rev-vdW-DF2 gives CCHCCHO(ads) on Ru(10-15) a shortest bond from adsorbate C to surface Ru of 1.97 Å, a shortest bond from adsorbate O to surface Ru of 2.06 Å, a longest C-C bond length within the adsorbate of 1.45 Å, a C-H bond length within the adsorbate of 1.10 Å and a C-O bond length within the adsorbate of 1.34 Å.